Calculations on CH₃O/Mo(321) (1.11 nm² cell) with rev-vdW-DF2 (remark: the surface itself rearranges; at best metastable in rev-vdW-DF2; a forced packing, past saturation) yield a work function (14.4 per nm²) of 2.88 eV and a mean Bader charge per adsorbate (14.4 per nm²) of -0.61 e.